Computed values

- bare α-Al2O3(1-102), ordered monolayer of C6H6O (R-OH → RO* + H*, R = phenyl, H* on a surface anion): BEEF-vdW on rev-vdW-DF2 geometries (remark: not checked against measurements; a small difference, which magnifies errors) energy change per molecule added on taking the packing density from 2.74 to 4.11 per nm² (negative if energy is released) -1.6 eV